[r2SCAN on r2SCAN+rVV10 geometries] Ru(0001), with a quarter layer of O in hcp hollows (2×2), surface Ru atom (bonded to 9 Ru, and to N of the adsorbate; 1.2 Å below the adsorbate-free surface's top heavy atom) beside intact adsorbed N2, coverage 0.99 per nm²: ground-state Bader charge of Ru = 0.14 e, final-state Bader charge of Ru, including the core-hole charge = -0.15 e